{"compound": "Ta₂FeCoIr₂Zn₂", "space_group": "P4̄m2", "method": "r²SCAN", "cell volume per atom [Å3/atom]": 14}
{"compound": "Au₆ZnSb", "space_group": "P4/mmm", "method": "r²SCAN", "absorption cross section per particle volume (C_abs/V) for a small sphere immersed in water, 400 to 700 nm [μm²/μm³]": 19, "absorption cross section per particle volume (C_abs/V) for a small sphere immersed in water, 700 to 1350 nm [μm²/μm³]": 2.9}
{"compound": "SnTe₂Se", "space_group": "Cmcm", "method": "r2SCAN+rVV10", "unscreened plasma energy of the conduction electrons [eV]": 3.70, "minimum Drude plasma frequency over polarization directions [eV]": 1.27, "lowest plasmon energy [eV]": 16.19, "solar energy absorption of an opaque layer [%]": 44, "visible transmittance T_vis at a film thickness of 10 nm [%]": 22, "bandwidth of hyperbolic dispersion [eV]": 0.00}
{"compound": "Pd₄Au₇", "space_group": "P1̄", "method": "r²SCAN", "intraband plasma frequency [eV]": 6.00, "square root of the mean-square Fermi velocity [×10⁵ m/s]": 8.93, "electrical resistivity times electron MFP [×10⁻¹⁶ Ω m²]": 12.7, "ħω_p,min [eV]": 5.50, "highest plasma frequency ωp in any direction [eV]": 6.45, "ρ0λ along the best axis [×10⁻¹⁶ Ω m²]": 11.3}